Calculated properties

Compound & Case & Functional & Result \\
\hline
OH-adsorbed α-quartz SiO2 (0001) surface, 9.7 geminal silanol groups/nm² & coverage 0.70 × 10¹⁴ cm⁻², molecular state & r2SCAN+rVV10 & O-H(surf)···O hydrogen bond length (shortest, H···O) 1.69 Å; maximum change in O–H bond length upon adsorption 0.023 Å \\
SiMe3(OEt) adsorbed on hydroxylated α-Al2O3(0001), with 15.3 bridging OH per nm² & coverage 0.73 per nm², intact & r2SCAN+rVV10 & O-H(surf)···O hydrogen bond length (shortest, H···O) 1.94 Å; maximum change in Si–O bond length upon adsorption 0.014 Å; maximum change in C–O bond length upon adsorption 0.014 Å; maximum change in Si–C bond length upon adsorption -0.013 Å \\